Simulation summary

Compound, Case, Method, Remark, Interlayer shear mode of rigid layers [cm-1], Interlayer breathing mode of rigid layers [cm-1]
a bilayer of GaSe-type In2SSe (Se-In-In-S from the bottom) on GaSe-type In2SSe (S-In-In-Se from the bottom) in AbbA BaaB stacking, "sites lettered from the bottom, anions in capitals", rev-vdW-DF2, not checked against measurements, 12.2, 25.3